- RhRuCa₂O₆ [C2/m]: DFT-PBEsol lattice constant a 9.665 Å, lattice constant b 3.120 Å, lattice constant c 7.227 Å, density 5.794 g/cm³, mean distance to the nearest neighbour 2.043 Å, β of the conventional cell 90.22 °
- Bi₄Ni₄Zr₂Hf [Fmm2], neutral point defect Vac_Bi (8-fold site), 33-atom host supercell: DFT-r2SCAN net spin moment of the cell 0.994 μB, largest spin moment on one atom 0.186 μB
- In₂NiY₆ [P6̄2m], point defect Zr_Y (14-fold site), 1 of 18 replaced: BLYP density of states within about 0.4 eV of the Fermi level 1.329 states/eV per atom
- Rh₆LaGe₃As [P6̄m2]: DFT-r2SCAN density of states within about 0.4 eV of the Fermi level 0.380 states/eV per atom
- hexagonal Ti₅Si₃, point defect Al_Si, 1 of 18 replaced: DFT-r2SCAN density of states within about 0.4 eV of the Fermi level 0.639 states/eV per atom
- SnAuYCa [F4̄3m], (1 1 0) slab, thickness t = 7.8 Å: r2SCAN+SOC (remark: doubtful) density of states within about 0.2 eV of the Fermi level 0.338 states/eV per atom
- HfSnPt2Se8 [C2/m]: rVV10 density of states within about 0.4 eV of the Fermi level 0.265 states/eV per atom
- Sc3Au2Cu [P4/mmm], (110) surface, 9.4 Å film: HSE12s work function 3.72 eV
- Mo₃TaS₄Te₄ [Pm], point defect Sb_Te (site 3 of 4), 1 of 8 replaced: vdW-DF2 (remark: doubtful: it includes the strain energy of another functional's geometry) substitution energy 0.91 eV
- body-centered cubic Au: r2SCAN+SOC density of states within about 0.2 eV of the Fermi level 0.281 states/eV per atom, mean Fermi velocity 14.03 10⁵ m/s
- Ag₂TeI₄ [I4/m]: r2SCAN+rVV10 (remark: doubtful: it includes the strain energy of another functional's geometry) formation energy -0.38 eV per atom
- Al₂Pd₂Ce [Cmme]: DFT-PBEsol largest spin moment on one atom 0.447 μB, density of states within about 0.4 eV of the Fermi level 2.039 states/eV per atom, spin polarisation near the Fermi level 38.52 %
- Ni₉Nb₅Ti [Cm]: r2SCAN+rVV10 density of states within about 0.4 eV of the Fermi level 0.918 states/eV per atom, energy of mixing from Ti2Ni3 and Nb2Ni3 in the C2/m structure 1.128 meV/atom
- MgHfAs2 [R-3m]: DFT-r2SCAN computed band gap 0.00 eV
- NaHClBr [Cm], (0 1 0) slab, thickness t = 6.6 Å: DFT-HSE06 computed band gap 5.41 eV
- CdBaOPo [P6₃mc], (112̄0) slab, thickness t = 8.9 Å: DFT-HSE06 mean distance to the nearest neighbour 2.390 Å, distance between the film's outermost nuclei 8.459 Å, shortest distance between two atoms 2.113 Å
- In₃Ge [I4/mmm]: r2SCAN-L density of states within about 0.4 eV of the Fermi level 0.441 states/eV per atom
- ZnCu₂Br₄ [I4̄2m], (1 0 1) slab, thickness t = 14.9 Å: HSEsol electron affinity 3.63 eV
- Ta8Mo [I4/mmm], neutral N interstitial, 27-atom cell: OFR2 (remark: doubtful) density of states within about 0.4 eV of the Fermi level 1.044 states/eV per atom
- Hf2TiRu4Al [Pmmm]: DFT-PBEsol computed band gap 0.00 eV
- ZnRh₂Nb [I4/mmm], (1 0 0) slab, thickness t = 4.0 Å: r2SCAN+D3(BJ)-ATM work function 4.66 eV
- WTa [Fd3̄m]: EAM (force field) volume 16.8 Å³ per atom
- TbCoC [P42/mmc]: DFT-PBEsol density of states within about 0.4 eV of the Fermi level 2.746 states/eV per atom, spin polarisation near the Fermi level -84.09 %, largest spin moment on one atom 5.958 μB
- In₂Mg₂Ca₃ [Immm]: BLYP (remark: without LO-TO splitting) highest zone-center phonon frequency 261 cm⁻¹
- wolframite TaInO₄ [P2/c], point defect Ca_In, 1 of 4 replaced: r2SCAN+D3(BJ)-ATM net spin moment of the cell 1 μB, largest spin moment on one atom 0.137 μB
- CuAl2-type Cr₂B: DFT-r2SCAN density of states within about 0.2 eV of the Fermi level 0.746 states/eV per atom
- TiCu₂AgS₄ [I4̄2m], point defect Cl_S, 1 of 16 replaced: DFT-HSE06 substitution energy -1.65 eV
- SnPbSTe [P2₁/m], (1 1 0) slab, thickness t = 11.0 Å: TM electron affinity 3.46 eV
- PdCrP [P6̄2m], (101̄0) slab, thickness t = 21.9 Å: DFT-r2SCAN surface energy 1.36 J/m²
- Sc2BiSbO8 [Cmmm]: DFT-PBEsol hole mass (harmonic mean over directions) 1.636 m_e, shear modulus (Hill average) 82.26 GPa, Young's modulus (Hill average) 212.7 GPa, Poisson's ratio (Hill average) 0.293, longitudinal speed of sound in a polycrystal 6.758 km/s
- AlAgPdHf [F4̄3m]: r2SCAN+D3(BJ)-ATM+SOC density of states within about 0.2 eV of the Fermi level 0.379 states/eV per atom, mean Fermi velocity 5.332 10⁵ m/s
- Ag₈Ba₃ [Immm]: DFT-r2SCAN density of states within about 0.4 eV of the Fermi level 0.363 states/eV per atom